Calculated properties

At the optB88-vdW//rev-vdW-DF2 level, the reaction H2* → 2 H* on Al-terminated θ-CuAl2(001) precovered with 21.9 H per nm² (A = 1.46 nm²) (remark: the same calculation in rev-vdW-DF2 missed its lab check on clean surfaces' barriers; the surface itself rearranges; the layer rearranges into a higher form than its reference, and a lower one may exist) shows an activation energy of the reverse reaction from the separately adsorbed products of 0.84 eV, an E_TS − E(gas-phase reactant) of 1.46 eV and a TS energy shift, covered minus clean surface, gas-referenced of 0.84 eV. At the PBEsol ΔSCF on r2SCAN geometries level, Ca on Al's site next to Hf on Al's site in alpha-Al2O3 (space group R-3c) (charge -2, atom: O with 2 Al at 1.82 Å, 1 Ca at 2.08 Å and 1 Hf at 2.09 Å, 2.1 Å from the defect) (remark: such values missed their lab check) shows an E_B(O 1s) − E_B(O 1s, perfect crystal) of -1.90 eV. According to LAK on r2SCAN geometries, an O atom (bonded to 3 In; 3.71 Å from the defect) at interstitial H (charge -1; as H on metal; nearest metals Zn at 1.7 Å, In at 1.8 Å, Ga at 2.8 Å, In at 3.3 Å and In at 3.4 Å) in amorphous oxide with a metal composition of In:Ga:Zn = 4:1:1 (remark: such values missed their lab check; a learned potential made the glass; usually not the lowest form at this charge) has an electric quadrupole coupling constant C_Q of the O-17 nucleus of 3.99 MHz. At the DFT-r2SCAN level, Li on Mo's site in MoC (space group P-6m2) (remark: not checked against measurements) shows a solution energy of Li relative to bulk Li and bulk Mo of 3.76 eV. According to DFT-r2SCAN, Sc/W co-substituted Hf₀.₅Zr₀.₅O₂ (monoclinic, P21/c) with cation fractions of 12.5% and 6.25%, respectively (fully relaxed Hf₁₃Zr₁₃Sc₄W₂O₆₄ supercell, one special quasi-random structure) has an average low-frequency dielectric constant at constant strain of 19.9, a minimum principal value of the static relative permittivity tensor at fixed strain of 16.1, an intermediate principal static κ at fixed strain of 20.7 and a highest principal static k value at fixed strain of 22.9. According to DFT-HSE06, Mg on In's site next to a vacancy of In in bixbyite In2O3 (space group Ia-3) (on the In site with 6 O neighbours at a mean 2.18 Å and the In site with 6 O neighbours at a mean 2.19 Å, net spin 2 μB at charge 0 and 1 μB at charge -1) has a (0/−) acceptor level above the valence band of 1.59 eV and a (0/−) acceptor level below the conduction band of 1.01 eV. At the rev-vdW-DF2//r2SCAN+rVV10 level, the reaction SiH2Cl2 → SiH2Cl* + Cl* (dissociative adsorption) on TiN(100) surface, no adsorbates or surface termination groups (surface supercell of 1.16 nm²) (remark: r2SCAN+rVV10 missed its lab check on barriers; its electronic state is in doubt) shows a transition-state energy relative to the adsorbed state of 0.34 eV, an apparent barrier referenced to separated reactants of -1.16 eV and a reverse activation energy of 0.21 eV. According to DFT-HSE06, an O vacancy with 2 N in place of 2 O beside it near the interface of amorphous SiO2 on β-Ga2O3(-201) (1.0 Å into the β-Ga2O3 from interface 1) (remark: one site in one model) has a net spin moment of the cell at charge +3 of 1 Bohr magnetons and a Hirshfeld spin population of the most spin-polarized atom, N, charge state +3 of 0.59 Bohr magnetons. According to DD-PBE0 on HSE06 geometries, a pair made of vanadium at the Si position and Mg at the Si position in 4H-carborundum (space group P6₃mc, no. 186) (4H polytype, charge -2, spin 1/2, on the quasi-cubic site of Si and the quasi-cubic site of Si, about C1 symmetry, nucleus: Mg with 4 C at 2.08 to 2.11 Å, part of the defect, 3.04 Å from the atom with the most spin) has a ²⁵Mg quadrupolar coupling constant C_Q of 4.44 MHz and a Voronoi spin population of the atom of -0.004 electrons. At the HSE06 on r2SCAN geometries level, an In atom (bonded to 5 O; 2.20 Å from the defect) at an O vacancy (charge +2; the missing O was bonded to 2 In and 2 Zn; nearest metals In at 2.2 Å, Zn at 2.2 Å, In at 2.4 Å, Zn at 2.5 Å and Zn at 3.2 Å) in amorphous In-Zn-O with In:Zn = 1:5 (remark: such values missed their lab check, which had only other elements; a learned potential made the glass; the structure isn't a minimum in HSE06; the sign means little, as η is near 1) shows an indium-115 quadrupolar coupling C_Q of -233 MHz. At the B2GP-PLYP-D3(BJ)//ωB97X-D3(BJ) level, the gas-phase ion-pair formation e⁻ + SbMe2(NiPr2) → SbMe(NiPr2)⁺ + CH3⁻ + e⁻ (remark: not checked against measurements) shows a reaction threshold energy from thermochemistry at 0 K of 8.46 eV. According to collision-limit rate theory on r2SCAN-D4//ωB97X-D3(BJ), the gas-phase ligand exchange Hf(CH3O)4 + Zn(C2H5)2 → Hf(C2H5)(CH3O)3 + Zn(C2H5)(CH3O) (remark: not checked against measurements; no saddle was found, and the real rate may be far lower) has an upper limit to log₁₀ k at 100 °C (high-pressure limit, k in cm³ molecule⁻¹ s⁻¹) of -22.8, an upper limit to log₁₀ k at 200 °C (high-pressure limit, k in cm³ molecule⁻¹ s⁻¹) of -19.6, an upper limit to log₁₀ k at 300 °C (high-pressure limit, k in cm³ molecule⁻¹ s⁻¹) of -17.5 and an upper limit to log₁₀ k at 400 °C (high-pressure limit, k in cm³ molecule⁻¹ s⁻¹) of -16.0. At the r2SCAN on HSE06 geometries level, a pair made of Be at the Ga position and As at the N position (Be_Ga–As_N) in α-gallium mononitride (charge 0, spin 1/2, about Cs symmetry, nucleus: Be with 3 N at 1.73 Å and 1 As at 2.28 Å, part of the defect, 2.28 Å from the atom with the most spin) shows an isotropic hyperfine coupling constant for ⁹Be of 3.69 MHz, an axial component b of the beryllium-9 hyperfine tensor (A∥ = A_iso + 2b) of -1.38 MHz, a ⁹Be quadrupole coupling constant of 1.51 MHz and a Voronoi spin population of the atom of 0.067 electrons. At the r2SCAN+rVV10//rev-vdW-DF2 level, the surface reaction SiHCl₃* → SiCl₃* + H* on silicon-terminated Mo₃Si(110) precovered with 3.7 PF₃/nm² (A = 1.35 nm²) (remark: the same calculation in rev-vdW-DF2 missed its lab check on clean surfaces' barriers; any barrier to entering the layer is left out) shows an E_TS − E(gas-phase reactant) of -0.15 eV. At the G0W0@ωB97X-D3(BJ)//ωB97X-D3(BJ) level, gaseous Cu(OiPr) (name: isopropoxocopper) (remark: not checked against measurements) shows a binding energy of occupied level 7, counted from the highest, with levels of like energy grouped of 12.3 eV, a binding energy of occupied level 8, counted from the highest, with levels of like energy grouped of 12.3 eV, a binding energy of occupied level 9, counted from the highest, with levels of like energy grouped of 13.0 eV, a binding energy of occupied level 10, counted from the highest, with levels of like energy grouped of 13.5 eV, a binding energy of occupied level 11, counted from the highest, with levels of like energy grouped of 14.3 eV and a binding energy of occupied level 12, counted from the highest, with levels of like energy grouped of 14.8 eV. At the RPBE on r2SCAN geometries level, In at an W site in a-WSi₂ (averaged over sites) (remark: not checked against measurements; a learned potential made the glass; some hops differ from the host atom's; only 1 site gave a value; sites were chosen for an easy hop of the host's atom) shows a ΔQ relative to W self-diffusion (ΔE_m − E_b, vacancy mechanism, E_b > 0 for attraction) of -2.23 eV. At the r2SCAN+rVV10 level, AlN (101̄0) slab with every top Al bonded to one NH₂ and every top N to one H, after swapping 1.1 NH₂/nm² for Br (cell area 0.93 nm²) shows an E_HOMO of the slab's top half (vs. vacuum level) of -5.61 eV and a CBM of the slab's upper half vs. vacuum of -1.26 eV. According to r2SCAN-D4/SMD//B3LYP-D4, HF attack on an In(OH)₂(H₂O)-PH₂ cluster representing InP with In–P bond rupture in aqueous medium (4 additional explicit water molecules, 1 M etchant, pathway in which the metal first binds the incoming group) (remark: this method missed its lab check; includes the metal's uptake of water; the metal may hold too few waters) has a Gibbs free energy of the product complex relative to the separated reactants at 25 °C of -12.8 kJ/mol. According to DFT-PBEsol, a CuInP2S6-type monolayer of CuBiP2Se6 (in a form with no polar shift, on the polar form's lattice) (remark: not checked against measurements) has an energy measured from the polar state of 53.33 meV per 10-atom cell. According to optB88-vdW//rev-vdW-DF2, the surface step Ru(acac)3* + H* → Ru(acac)2* + Hacac* on the ruthenium (101̄5) surface (Hacac: acetylacetone (enol), acac: acetylacetonate) (remark: the same calculation in rev-vdW-DF2 missed its lab check; the path may rise further; the barrier may be far too high, as the path may not begin at the reactant's lowest pose; only an estimate, as no saddle converged) has a reaction barrier referenced to the separately adsorbed reactants of 0.53 eV. According to DFT-r2SCAN, interstitial B in MoP (space group P-6m2) (most stable site, B next to 3 P and 6 Mo, B taken from B2H6 with release of H2) (remark: not checked against measurements) has a solution energy without ZPE correction of 2.59 eV and a ZPE-corrected solution energy of 2.24 eV. According to RPBE//rev-vdW-DF2, the reaction Ni(tmeda)Cl2* → Ni(CH3N(CH3)CH2CHN(CH3)CH3)Cl2* + H* on Al/Ni-terminated NiAl(110) precovered with 21.9 Ni per nm² (1.64 nm² cell, tmeda: tetramethylethylenediamine) (remark: may include the slab's own magnetism; the program warned about an electronic state; an adsorbed state may be short-lived; the barrier may be too low, as DFT didn't follow the whole path; may be bound too weakly, as this method favours another spin) has an energy barrier for the surface reaction from the adsorbed initial state of 1.57 eV. At the RPBE//rev-vdW-DF2 level, SiH₄(ads) → SiH₃(ads) + H(ads) on NbSi₂(101̄2) (Si termination, Si precoverage 13.7 nm⁻²) (A = 1.53 nm²) (remark: not checked against measurements; the layer has a lower arrangement that the search missed) shows a surface reaction energy ΔE, each adsorbate in its own cell of -0.85 eV. According to HSE06 on r2SCAN geometries, a Zn atom (bonded to 4 O and 1 H; to 4 O without the defect; 1.87 Å from the defect) at an O vacancy holding one H (charge -1; as H on metal; the missing O was bonded to 2 In and 1 Zn; nearest metals Zn at 1.9 Å, In at 2.1 Å, In at 2.2 Å, Zn at 2.6 Å and Zn at 2.9 Å) in amorphous In-Zn-O with In:Zn = 1:3 (remark: such values missed their lab check; a learned potential made the glass; it may ionize in a larger cell; metals trap two of the electrons, and in HSE06 such forms are almost never as stable as charge +1) has a ⁶⁷Zn NMR quadrupolar coupling parameter C_Q of -18.5 MHz. According to HISS, H_i at the SiO₂/Al₀.₂₅Ga₀.₇₅N interface for both polarities of Al₀.₂₅Ga₀.₇₅N (1.5 Å into amorphous SiO₂ from interface 1 (metal-polar Al₀.₂₅Ga₀.₇₅N(0001)/SiO₂), bonded to 1 O at charge +1 and to 1 Ga at charge -1) (remark: one site in one model; shallow levels aren't counted) has a stable defect charge at E_F − E_V = 0, with E_V that of Al₀.₂₅Ga₀.₇₅N of 1 e and a stable charge q at the Al₀.₂₅Ga₀.₇₅N conduction-band edge Fermi level position of -1 e. At the DFT-PBEsol level, diffusion of interstitial Zn in alpha-calcium difluoride (path: the lowest for long-range travel, charge +2) (remark: not checked against measurements) shows a diffusion barrier of 1.95 eV. At the PBEsol on HSE06 geometries level, a pair made of H at an interstitial site and Al at the Zr position (Hᵢ–Al_Zr) in monoclinic zirconium(IV) oxide (charge +1, spin 1/2, about C1 symmetry, nucleus: Zr with 7 O at 2.02 to 2.33 Å, 2.14 Å from the atom with the most spin) (remark: a lower, rearranged state exists; the isotropic part lacks core polarization) shows an anisotropic component (A∥ − A_iso)/2 of the ⁹¹Zr hyperfine tensor of 0.16 MHz. At the optB88-vdW//rev-vdW-DF2 level, C₂H₅ on CH₂CHCH₂/Mo(110) at a precoverage of 2.7 CH₂CHCH₂/nm² (A = 1.12 nm²) (remark: the same calculation in rev-vdW-DF2 missed its lab check on clean surfaces) shows a formation energy relative to CH₄(g) and H₂(g) of 0.68 eV and an E_ads − E_ads(clean surface), positive if weaker of 0.19 eV. According to r2SCAN molecular dynamics, the recoil ejection of S from the surface of GaAs(100)-(2×2), ending in As-S pairs (S kicked along the outward surface normal with 7.263 eV, bonded by 2 S-Ga and 1 S-As bonds, 0.35 Å beneath the topmost atom, 1.28 nm² supercell, T = 0 K, single trajectory) has a local moment μ_S (within atomic spheres, t = 93.7 fs) of 1.02 Bohr magnetons, a local moment μ_S (within atomic spheres, t = 117.76 fs) of 1.06 Bohr magnetons and a local moment μ_S (within atomic spheres, t = 142.9 fs) of 1.08 Bohr magnetons. According to transition-state theory on RPBE with r2SCAN+rVV10's prefactor, a single Mn adatom on W(110) under 1.5% of biaxial compression (remark: not checked against measurements) has a rate constant k_hop(25 °C) per path, easiest direction of 4.7e+06 s⁻¹, a rate constant k_hop(100 °C) per path, easiest direction of 6.6e+07 s⁻¹, a rate constant k_hop(250 °C) per path, easiest direction of 1.4e+09 s⁻¹ and a rate constant k_hop(400 °C) per path, easiest direction of 7.2e+09 s⁻¹. At the r2SCAN with HSE06 band edges level, Ru at an interstitial site (Ruᵢ) in rhombohedral barium metatitanate (space group R3m, no. 160) (under the most favourable growth conditions for the dopant, Δμ_Ru = 0 eV relative to the elemental phase) (remark: not converged with the cell's size; a lower state may be missing; an unsure finite-size correction; not checked against measurements) shows a defect formation energy of the +6 charge state for E_F at the valence band edge of -3.40 eV. At the LAK on r2SCAN geometries level, a Ga atom (bonded to 4 O; 2.36 Å from the defect) at interstitial H (charge -1; as a hydroxyl; nearest metals Ga at 2.4 Å, Zn at 2.5 Å, Zn at 2.5 Å, Ga at 2.8 Å and Ga at 3.0 Å) in amorphous Ga-Zn-O with Ga:Zn = 1:1 (remark: such values missed their lab check; a learned potential made the glass; metals trap two of the electrons) shows a gallium-71 quadrupolar coupling C_Q of -19.6 MHz.